Simulation summary

compound; space group; case; measured; functional; calculated bandgap [eV]
Ru2Al7; #162; -; -; HISS; 0.00
Cu3Au-type TiIr3; -; -; -; BEEF-vdW; 0.00
HfNb2Au; #123; -; -; DFT-HSE06; 0.00
CsLaSTe; #160; -; -; DFT-PBEsol; 1.53
YInOSe2; P4/nmm; -; -; DFT-r2SCAN; 1.17
Pd2PtTeS5; #8; -; -; SCAN+rVV10; 0.00
Ge5Si3; Cm; -1% biaxial strain in the (010) plane; -; DFT-PBEsol; 0.30
Nb4Ni; #69; at 12 GPa; -; optB86b-vdW; 0.00
bismuth selenochloride; #36; -; -; DFT (LDA); 1.03
NaAlS2; #15; -; -; DFT-HSE06; 4.52
BaMg3La2; P4/mmm; -1.5% uniaxial strain along [110]; -; r2SCAN+D3(BJ)-ATM+SOC; 0.00
MgCdTe2; #122; -; -; DFT-PBEsol; 1.50
RbPbTlBr6; #149; +1.5% biaxial strain in the (11-20) plane; -; DFT-r2SCAN; 1.67
Pb2Se3S; #42; -; -; BEEF-vdW; 0.00
Ta2WN3; #155; -; -; TPSS; 0.00
Ga4AsSb3; #38; on the lattice of In4AsSb3; unstrained GaAs0.25Sb0.75 (alloy, F-43m): band gap 0.68 eV (polycrystal, 300 K, optical); DFT-HSE06; 0.00
CaHgF4; #123; -; -; TPSSh; 3.73
BeCdZn2S4; #160; +1.5% biaxial strain in the (0001) plane; -; MGGAC; 2.86
CsNa2RhCl6; R-3; at 2 GPa; -; DFT-HSE06; 3.71
HfYB4; #47; -; -; DFT-HSE06; 0.00
In5As4Sb; R3m; at 2 GPa; -; DFT-HSE06; 0.00
CrCo2; #71; -; -; DFT-r2SCAN; 0.00
ZrSi3C4; #38; -; -; DFT-HSE06; 1.75
delafossite CuAlO2; R-3m; -; -; SCAN+rVV10; 2.23
Zn2STe; #156; -; ZnS0.5Te0.5 (alloy): band gap 2.36 eV; PBEsol0+SOC; 1.49
ScZrGa; #129; -; -; HISS; 0.00
BaSrW2O8; I-4m2; -; -; r2SCAN+rVV10; 5.00
SrMg2N2; P-3m1; +2% biaxial strain in the (0001) plane; -; r2SCAN0; 3.90
CsLaSeTe; #160; -; -; DFT-HSE06; 2.40
Ba2SrBr6; #189; -; -; DFT-PBEsol; 3.50
B3 beryllium telluride; -; -; band gap 2.8 eV (indirect); DFT-HSE06; 2.70
AgIrS2; #164; on the lattice of NaIrS2; -; DFT-HSE06; 1.35